Simulation summary

DFT-HSE06 run on LiBe(SO4)F (P-1) finished: computed minimum direct band gap = 8.55 eV, density = 2.43 g/cm³